Simulation summary

Crystal & Symmetry & System & expt. & Theory & Remark & Result \\
\hline
monoclinic CdMg3Zn2Te6 & Cm & - & - & SevenNet-l3i5+D3(BJ) (machine-learned potential) & - & volume 31.8 Å3/atom \\
tetragonal SrGa2Al6 & P4/mmm & neutral V_Ga, 36 atoms per supercell & - & r2SCAN meta-GGA & - & average outward movement of the atoms coordinating the defect site -0.002 Å; largest atomic shift in the host crystal 0.095 Å \\
triclinic W2NCl8 & P-1 & C_N, 1 out of 4 & - & BEEF-vdW & - & N(E) within ~0.4 eV of EF 0.506 states/eV per atom \\
tetragonal HfZr2Ga2 & P4/mbm & - & - & DFT (PBEsol) & - & bulk modulus 125 GPa \\
cubic MgNi4Zn & F-43m & neutral B_i, 24 atoms per supercell & - & DFT (PBEsol) & - & N(E) within ~0.4 eV of EF 0.897 states/eV per atom \\
tetragonal Ti3RuZn2(101) surface & P4/mmm & t_film = 8.8 Å & - & WC & doubtful: it includes the strain energy of another functional's geometry & surface formation energy 2.34 J/m^2 \\
orthorhombic Pt2Cu5Zn & Pbam & Ga_Cu (site 3 of 3), 1 out of 20 & - & HLE17 & - & N(E) within ~0.4 eV of EF 0.218 states/eV per atom \\
tetragonal nickel dicyanamide & P42/mnm & - & - & r2SCAN+rVV10 & - & theoretical maximum gap around the Fermi energy 2.315 eV; theoretical energy gap between occupied and unoccupied states 2.315 eV \\
Mg2GeO4 & Pbam & (010) surface, 13.5 Å film & - & DFT (PBEsol) & - & E_vac − E_VBM 6.45 eV \\
tetragonal Y2PdGe2 & P4/mbm & - & - & PET-MAD-S 1.6 (machine-learned potential) & - & softest optical mode frequency at q = 0 (negative if unstable) -49.07 cm^-1 \\
monoclinic Y3Zn2Si4(010) surface & C2/m & t_film = 8.1 Å & - & vdW-DF2 & doubtful: it includes the strain energy of another functional's geometry & surface formation energy 0.81 J/m^2 \\
trigonal SrCaAu2Ga2(11-20) surface & P-3m1 & t_film = 4.6 Å & - & DFT (PBEsol) & - & surface formation energy 0.90 J/m^2 \\
tetragonal MoCu5 & P4/mmm & - & - & HSE06 hybrid DFT & - & theoretical band-gap energy 0.00 eV \\
CoNiAs & F-43m & (110) surface, 5.7 Å film & - & r2SCAN+rVV10 & - & surface formation energy 1.76 J/m^2 \\
monoclinic Nb2Ni3 & C2/m & - & - & HSE06 hybrid DFT & - & N(E) within ~0.4 eV of EF 0.651 states/eV per atom \\
tetragonal Zr4FeCo3 & I4/mmm & - & - & PBEsol+DMFT & - & long-time d-shell moment in the paramagnet (maximum over sites) 0.682 Bohr magnetons; maximum instantaneous local moment of a d shell 1.787 Bohr magnetons; quasiparticle mass enhancement 1/Z 1.904 \\
orthorhombic SrPtCuAl5 & Imm2 & neutral Al_i, 32-atom host supercell, chemical potentials taken from the elemental phases & - & optB88-vdW & doubtful: it includes the strain energy of another functional's geometry & formation enthalpy 2.18 eV \\
Ti3Co2Al3 & P-62m & (10-10) surface, 5.8 Å film & - & r2SCAN meta-GGA & - & surface formation energy 2.54 J/m^2 \\
TiVMo6 & P4/mmm & W substituting for V, 1 in 4 & - & r2SCAN meta-GGA & - & ΔE_sub 0.16 eV \\
orthorhombic Ta3Ti2WRu6 & Imm2 & - & - & HSE06 hybrid DFT & - & formation energy from the elements -0.58 eV per atom \\
Ca5ZnO6 & C2/m & (010) surface, 14.9 Å film & - & HISS & - & E_vac − E_VBM 4.59 eV \\
RuAgBi2O6 & R3 & neutral F interstitial, 30-atom cell & - & TPSSh & doubtful: the run may have ended in a false, metastable or unconverged electronic or spin state & theoretical energy gap between occupied and unoccupied states 0.000 eV; total spin moment per cell 6.001 Bohr magnetons; maximum spin magnetic moment on a single atom 1.856 Bohr magnetons \\
chalcopyrite magnesium germanium phosphide & - & Mo_Ge, 1 out of 10 & undoped MgGeP2 (sphalerite, F-43m): band gap = 2.0 eV & HSE06 hybrid DFT & doubtful & theoretical maximum gap around the Fermi energy 0.997 eV \\
InGaS2Se & Cmc21 & - & - & HSE06+D3 & - & theoretical Eg^dir 2.675 eV \\